Crystal & Theory & Distance to the nearest Si atom (at its lowest site) [Å] & Height above the clean surface's outermost atom (at its lowest site) [Å] & Bader charge (at its lowest site) [e] & Magnitude of its Hirshfeld spin moment (at its lowest site) [μB] \\
\hline
single Cl adatom on clean Si(100)-p(2×2) with buckled dimers & r²SCAN+rVV10 & 2.08 & 1.63 & -0.78 & 0.00 \\